- monoclinic Hf$_7$ZrSi$_2$C$_4$ in Cm: r2SCAN meta-GGA density of states within about 0.4 eV of the Fermi level 0.378 states/eV per atom, shear modulus (Hill average) 114.1 GPa, Young's modulus (Hill average) 283.1 GPa, energy of mixing from Zr4SiC2 and Hf4SiC2 in the Cmcm structure 6.175 meV/atom, Poisson's ratio (Hill average) 0.241, longitudinal speed of sound in a polycrystal 5.501 km/s
- tetragonal La$_2$Sc$_2$Ge$_2$N in I4/mmm, neutral scandium vacancy, 35-atom cell: HSE06 hybrid DFT density of states within about 0.4 eV of the Fermi level 0.360 states/eV per atom
- monoclinic PtNi$_3$Si$_4$ in P2$_1$/m: vdW-DF-cx (remark: doubtful: it includes the strain energy of another functional's geometry) formation energy -0.5 eV per atom
- triclinic Ga$_3$Al$_3$PAs$_5$ in P1, neutral gallium on the aluminum site (site 2 of 3), 24-atom cell, from the pure elements: r2SCAN meta-GGA formation energy 0.4 eV
- cubic V$_3$P in Pm-3n, selenium substitutional on phosphorus, 1 in 8: PET-MAD-S 1.6 (machine-learned potential) substitution energy 1.3 eV
- YRh2Sn in I4/mmm: r2SCAN meta-GGA density of states within about 0.2 eV of the Fermi level 0.375 states/eV per atom, mean Fermi velocity 5.742 10⁵ m/s
- Nb8Fe in Fmmm, (010) surface, 14.5 Å film: HSE06 hybrid DFT theoretical band gap 0.0 eV
- VIr3 in Pm-3m, Co substituting for Ir, 1 in 24: HSE06 hybrid DFT density of states within about 0.4 eV of the Fermi level 0.355 states/eV per atom
- tetragonal Y$_2$MnIr$_4$Si$_3$ in P-4m2, neutral yttrium vacancy, 30-atom cell: r2SCAN meta-GGA (remark: not the ground state) density of states within about 0.4 eV of the Fermi level 0.438 states/eV per atom, spin polarisation near the Fermi level -2.16 %, net spin moment of the cell 11.66 μB, largest spin moment on one atom 3.721 μB
- Y2I3 in C2/m: HISS theoretical widest gap near the Fermi level 0.915 eV, theoretical gap between filled and empty levels 0.915 eV
- tetragonal copper cadmium germanium selenide, lead substitutional on cadmium, 1 in 4: r2SCAN meta-GGA lattice constant a 5.864 Å, lattice constant c 10.96 Å, mean distance from the doped site to its 4 nearest neighbours 2.891 Å, change in volume per atom 2.017 %
- orthorhombic Pd$_6$Ag$_5$Bi in Cmmm: optB88-vdW theoretical band gap 0.0 eV
- UCuSb2 in P4/nmm, (100) surface, 6.4 Å film: rMS-RPBEl magnetic moment 0.6 μB per atom
- NbTi2Si3C6 in P3m1, neutral Nb-on-Si antisite (site 1 of 3), 48-atom cell, from the pure elements: MACE-MPA-0 (machine-learned potential) formation energy 0.8 eV
- trigonal Ir$_2$Cu$_3$Al$_3$ in P3m1: r2SCAN meta-GGA density of states within about 0.4 eV of the Fermi level 0.356 states/eV per atom
- orthorhombic SrPbCa$_2$Zn$_2$S$_6$ in Amm2: WC (remark: doubtful) hole mass (harmonic mean over directions) 1.708 m_e
- cubic HfNi$_4$Au in F-43m, cobalt substitutional on nickel, 1 in 16: GGA-PBEsol density of states within about 0.4 eV of the Fermi level 0.846 states/eV per atom, spin polarisation near the Fermi level -4.41 %, net spin moment of the cell 0.454 μB, largest spin moment on one atom 0.356 μB
- monoclinic SnGe$_2$SiO$_8$ in P2/m: MACE-MPA-0+D3(BJ) (machine-learned potential) elastic Debye temperature 717.5 K
- Pb3SSeTe in P21/m: r2SCAN meta-GGA formation energy -0.6 eV per atom
- hexagonal Sc$_3$Ir$_2$In$_3$ in P-62m, neutral scandium on the iridium site, 24-atom cell, from the pure elements: r2SCAN meta-GGA formation energy 2.1 eV
- La2Sc2Bi2P in I4/mmm, (100) surface, 7.3 Å film: GGA-PBEsol density of states within about 0.2 eV of the Fermi level 1.209 states/eV per atom
- trigonal TiVN in P3m1, (11-20) surface, 5.8 Å film: EV93 work function 2.9 eV
- rhombohedral Ta$_2$V$_3$Mo in R-3m: GGA-PBEsol density of states within about 0.4 eV of the Fermi level 0.733 states/eV per atom
- orthorhombic Sr$_5$Ge$_2$Sb in Fmmm, neutral antimony on the germanium site, 32-atom cell: r2SCAN meta-GGA density of states within about 0.4 eV of the Fermi level 0.321 states/eV per atom